Computed values

r2SCAN run on Li8Pb3 (R-3m) finished: compression modulus = 27 GPa
r2SCAN run on HoAgTe2 (P-421m) finished: compression modulus = 47 GPa